With r2SCAN, we obtain for a Zn atom (bonded to 5 O; 2.40 Å from the defect) at interstitial H (charge +1; as a hydroxyl; nearest metals Zn at 2.2 Å, Zn at 2.4 Å, Zn at 2.7 Å, In at 2.7 Å and In at 2.9 Å) in glassy InGaZnO4 (remark: such values missed their lab check; a learned potential made the glass) a ⁶⁷Zn quadrupolar coupling constant C_Q of 20.6 MHz and an electric field gradient asymmetry parameter of 0.46.